crystal, space group, case, theory, half the trace of the surface stress tensor (tensile positive) [N/m]
Ho1 In1 Ir1, #189, "(101̄0) slab, top layer Ho, then Ir", r2SCAN, 0.5
Bi5Nb3O15, Pnc2, "(010) surface, ending in O over half a plane of O and O", r2SCAN+rVV10, 0.5